formula, symmetry, functional, heat of formation [eV/atom]
Nb4SbAsBi2, Pc, PBEsol, -0.08